Simulation summary

Compound  Symmetry  System  Functional  Remark  Result
Ge-H bond oxidation by H2O2 in water (SiGe cluster model GeH(SiH3)2-H)  -  one-step oxidation, [etchant] = 1 M, 3 extra explicit H2O  ωB97M-V/SMD//B3LYP-D4  this method missed its lab check; the change with temperature is unreliable; B3LYP-D4 and ωB97M-V disagree, so the saddle may be misplaced; probably too high, as this functional overestimates saddles with a long O-O bond; ωB97M-V's barriers for Ge and SiGe are far above those from measured etch rates  Gibbs energy barrier at 80 °C (largest rise from the reactants or any minimum reached first) 172.8 kJ/mol; log10 of the Eyring rate per bond in s⁻¹ (80 °C, 1 mol/L of etchant) -12.7
gaseous ZrH3⁺  -  singlet, cation of: zirconium trihydride  ωB97X-D3(BJ)  -  zero-point energy 0.442 eV
a-InGaZnO (In:Ga:Zn = 4:1:1)  -  In atom (with a share of the trapped electrons; neighbours O at 2.11, 2.14, 2.26 and 2.35 Å; H at 2.25 Å; nearest metal In at 2.90 Å; 1.99 Å from the defect) at an O vacancy holding one H (charge -1; as H on metal; the missing O was bonded to 4 In; nearest metals In at 1.8 Å, In at 2.0 Å, In at 2.6 Å, In at 2.8 Å and In at 3.4 Å)  LAK ΔSCF on r2SCAN geometries  not checked against measurements; a learned potential made the glass; it may ionize in a larger cell; metals trap two of the electrons, and in HSE06 such forms are almost never as stable as charge +1; without the cell's charged background, about 0.2 eV higher per unit of positive charge  core-level In 3d binding-energy shift (relative to its element's mean in the defect-free film) -0.44 eV
first intermediate in the aqueous oxidation of the Ge-Si bond of Ge(SiH3)3-SiH3 (a cluster model of SiGe) by HO2⁻  -  3 further explicit waters, etchant at 1 mol/L, multistep oxidation; at this point: with the bond whole  B3LYP-D4/C-PCM  -  Ge-Si distance (bond to the leaving group) 2.911 Å
bare Ru(0001) surface relative to amorphous HfO2 with 6.7 OH nm⁻²  -  initial uptake of tetrakis(dimethylamido)hafnium after the inhibitor acetylacetone (enol) (100 Pa; a layer with a one-molecule gap in each cell wherever it stays), 10 Pa precursor partial pressure  transition-state theory on rev-vdW-DF2//r2SCAN+rVV10 (no better than guessing on published processes)  this method missed its lab check on sticking probabilities; first steps on ideal surfaces, not a film's selectivity; one patch of a glass that a learned potential made; the limits are for a further step that takes 1 s or no time; this approach missed its lab check on selectivity; uptake on HfO2 is rough; uptake on Ru(0001) may be too high  lower limit of log10 of the uptake rate on Ru(0001) over that on HfO2 (150 °C) 7.8; lower limit of log10 of the uptake rate on Ru(0001) over that on HfO2 (250 °C) 6.3; upper limit of log10 of the uptake rate on Ru(0001) over that on HfO2 (150 °C) 17.3; upper limit of log10 of the uptake rate on Ru(0001) over that on HfO2 (250 °C) 14.0
NbRh3  P63/mmc  (0001) top surface, current in that plane and perpendicular to [11-20], single crystal with fully diffuse surfaces  r2SCAN + a Boltzmann size-effect model  not checked against measurements; its bulk resistivity comes from a calculation that missed its lab check  thin-film resistivity at 295 K (5 nm thick) 18.6 μΩ cm; thin-film resistivity at 295 K (10 nm thick) 15.2 μΩ cm; thin-film resistivity at 295 K (20 nm thick) 13.3 μΩ cm
a-Al2O3 (7.2 OH/nm²)  -  N atom (in C12H31N4W; bonded to 2 C and W; accepting an H bond from O) of reacted W(NtBu)2(NMe2)2 (turned into C12H31N4W (with H from the slab, on O)), adsorbate coverage of 0.45 per nm²  HSE06 ΔSCF on r2SCAN+rVV10 geometries  its lab check passed, but had no case like this; one small patch, and a learned potential made the glass; the surface is metastable, as it has a lower form; other products may be lower  core-level N 1s binding energy (from the vacuum level of the adsorbate-free surface, calibrated to one measured line) 403.52 eV
Si(100) (2×1) surface with two H per dimer, one on each dimer atom  -  reaction Si-H* + SiMe3(NC4H8) → Si-SiMe3* + pyrrolidine (ligand exchange on a hydrogen-ended surface), A = 1.18 nm² per surface cell  r2SCAN+rVV10  -  H-N distance at the transition state (a bond that the reaction forms) 1.02 Å; Si-Si distance at the transition state (a bond that the reaction forms) 2.82 Å; Si-H distance at the transition state (a bond that the reaction breaks) 2.45 Å; Si-N distance at the transition state (a bond that the reaction breaks) 2.02 Å; lower bound on the transition state's imaginary frequency 57 cm-1
the gas-phase dissociative ionization e⁻ + InMe(OMe) → InMe + OCH3⁺ (rearranged) + 2 e⁻  -  -  PBE0-D3(BJ)//ωB97X-D3(BJ)  not checked against measurements  thermochemical threshold energy at 0 K 9.13 eV
LuAu4  #87  geometry optimized at the r²SCAN level  HSE06  -  ballistic conductance per area (across the (001) plane) 0.444 ×10¹⁵ S/m²; ballistic conductance per area (across the (100) plane) 0.438 ×10¹⁵ S/m²; ballistic conductance per area (across the (110) plane) 0.447 ×10¹⁵ S/m²; ballistic conductance per area (across the (101) plane) 0.470 ×10¹⁵ S/m²; ballistic conductance per area (across the (111) plane) 0.477 ×10¹⁵ S/m²
InGaZnO4 (amorphous, quench rate = 270 K/ps)  -  In atom (bonded to 6 O; 3.91 Å from the defect) at an O vacancy holding one H (charge +1; as H on metal; the missing O was bonded to 2 In and 1 Ga; nearest metals Ga at 1.9 Å, In at 2.1 Å, In at 2.5 Å, Ga at 3.5 Å and In at 3.5 Å)  HSE06 on r2SCAN geometries  such values missed their lab check, which had only other elements; a learned potential made the glass  quadrupole coupling C_Q of ¹¹⁵In 268 MHz
monoclinic ZrO2  P21/c  Cl on O's site, in its lowest form at each charge  r²SCAN  not checked against measurements  relaxation volume (charge -1, Fermi level at the valence band top) 6.9 Å³; relaxation volume (charge -1, Fermi level at the conduction band bottom) 6.8 Å³; slope of the formation energy with tensile biaxial strain in the (001) plane (charge -1, Fermi level at the valence band top) -279 meV/%; slope of the formation energy with tensile strain under uniaxial stress along [100] (charge -1, Fermi level at the valence band top) -60 meV/%
the transition state for diffusion of S into the Si-terminated tetragonal MoSi2(112) surface  -  1.2 S atoms/nm², between its most stable site on the surface and that up to 2.15 Å deep  rev-vdW-DF2  the saddle leads to a state with a displaced host atom  largest displacement of a host atom 1.11 Å; strain energy of the host lattice 4.98 eV
TiF4 adsorbed on Si/Ti-terminated Ti5Si3(0001)  -  -  RPBE//rev-vdW-DF2  the same calculation in rev-vdW-DF2 missed its lab check on binding energies; the program warned about an electronic state  harmonic free energy of adsorption at 10 Pa (200 °C) 0.19 eV; harmonic free energy of adsorption at 10 Pa (300 °C) 0.45 eV; harmonic free energy of adsorption at 10 Pa (400 °C) 0.70 eV
gas-phase dissociative electron attachment e⁻ + RuMeCl3 → RuMeCl2 + Cl⁻  -  -  ωB97M-V//ωB97X-D3(BJ)  not checked against measurements; a ground state's spin is unsure  thermochemical threshold energy at 0 K -1.09 eV
O penetration TS at Al3Ta(110) (Al-terminated)  -  1.4 × 10¹⁴ O atoms/cm², between the preferred adsorption site and the preferred site up to 2.15 Å below the surface  rev-vdW-DF2  -  vibrational frequency of O in the fixed host (lower of two modes across the path) 377 cm⁻¹; vibrational frequency of O in the fixed host (higher of two modes across the path) 463 cm⁻¹